Simulation summary

Y₂Pd₂Ga (P4/mbm, no. 127), (1 0 0) surface, 11.2 Å thick layer | HSE06 | computed band gap: 0.00 eV
Cd₄HgS₃Se₂ (Imm2, no. 44) | Stillinger-Weber (force field) | lowest optical phonon at the zone centre (negative if imaginary): 60.46 cm⁻¹
Ti₂Nb₂CN₃ (P4mm, no. 99), (1 1 0) surface, 10.8 Å thick layer | HSE06 | computed band gap: 0.00 eV
Sr8BiSb5 (I-4), neutral Sb vacancy (site 2 of 2), 28-atom cell, from the pure elements | HSE06 (remark: doubtful: it includes the strain energy of another functional's geometry) | defect formation energy: 0.12 eV